tetragonal Ni$_5$Cu$_3$ (I4/mmm, tetragonal) / DFT-PBE / density of electronic states g(E) within roughly 0.2 eV on either side of the Fermi level 1.229 states/eV per atom / spin polarization around the Fermi energy -53.97 % / maximum site-projected spin moment 0.430 μ_B
rhombohedral GeSi$_9$ (R3m, rhombohedral), +1.6% strain along [0001], no Poisson relaxation / GFN1-xTB (tight binding) / calculated direct gap E$_g$,dir 1.063 eV
SnGeSi2O8 (Pm), +2% biaxial strain in the (010) plane, other dimensions held / SevenNet-0 (machine-learned potential) / strain energy E$_s$ 11.41 meV/atom / avg. in-plane stress (+ = tension) 8.983 GPa
tetragonal GaScCuC$_2$ (P$\bar{4}$m2, tetragonal) / SevenNet-0 (machine-learned potential) / ΔE$_f$ 0.40 eV/atom
γ′-Fe4C (Pm-3m) / DFT-PBE / total magnetic moment per atom 1.63 Bohr magnetons per atom
Sn$_2$S$_3$Se, free-standing 2D crystal / DFT-PBEsol (remark: doubtful) / m$_e$* 0.37 m_0
antimony(III) telluride (Sb$_2$Te$_3$), free-standing 2D crystal / PBE+D4 / VBM depth below vacuum 5.00 eV
rhombohedral AgNi (R$\bar{3}$m, rhombohedral), external pressure of 1.5 GPa / AM05 / avg. Fermi velocity v$_F$ 3.228 10⁵ m/s / maximum site-projected spin moment 0.284 μ_B
orthorhombic PdNaKF$_4$ (Fmm2, orthorhombic), with the lattice vectors of KNaNiF$_4$ / DFT-PBE / ⟨d$_{NN}$⟩ 2.136 angstrom / average nearest-neighbor distance at the 6-coordinate Pd site 2.069 angstrom
hexagonal HfSiC$_2$ (P6$_3$mc, hexagonal) / SevenNet-0 (machine-learned potential) / Hill shear modulus 68.30 GPa / VRH Young's modulus 183.2 GPa / C$_{11}$ 313.1 GPa / C$_{12}$ 146.3 GPa / C$_{13}$ 145.8 GPa / C$_{33}$ 244.4 GPa
tetragonal GaSc$_5$Y$_2$N$_8$ (P4/mmm, tetragonal), +1% (001) biaxial strain / SevenNet-l3i5 (machine-learned potential) / volume per atom 12.4 Å³ per atom
orthorhombic niobium(V) oxide (Nb$_2$O$_5$) (Cmcm, orthorhombic), with the lattice vectors of V$_2$O$_5$ / rev-vdW-DF2 / calculated bandgap 2.90 eV; vs expt.: unstrained Nb2O5 (amorphous): band gap = 3.4 eV
w-boron nitride, -0.8% (10$\bar{1}$0) biaxial strain / DFT-PBEsol / c-axis lattice parameter 4.172 angstrom / ρ$_{calc}$ 3.551 g/cc / ⟨d$_{NN}$⟩ 1.552 angstrom / d$_{min}$(B–first shell) 1.552 angstrom / longest B bond length in the first coordination shell 1.562 angstrom / lattice strain Δd/d$_0$ of the (10$\bar{1}$0) planes 0.173 %; vs expt.: unstrained BN (w-BN, P63mc): a = 2.55, c = 4.213 Å (298 K, X-ray structural analysis); unstrained BN (wurtzite, P63mc): density = 3.48 g/cm³ (300 K)
monoclinic hexavanadium tridecaoxide (V$_6$O$_{13}$) (C2/m, monoclinic), -1.5% (001) biaxial strain / r²SCAN+rVV10 / total magnetic moment per atom 0.21 Bohr magnetons per atom
WMoS4, sheet / DFT (LDA) / CBM depth below vacuum 4.19 eV
ZrPtSe3Te, sheet / DFT-PBEsol / calculated bandgap 0.00 eV